Compound & System & Theory & Lowest optical phonon at the zone centre (negative if imaginary) [cm⁻¹] \\
\hline
Si3H & two-dimensional crystal, biaxially strained in plane by -1% & LDA & 67.37 \\